| compound | space group | system | functional | E_form [eV] |
|---|---|---|---|---|
| orthorhombic Hf₂Pt₂AlSb | Fdd2 | neutral Hf-on-Pt antisite (Hf_{Pt}), pure-element reservoirs, 24-atom supercell | PBEsol | 6.58 |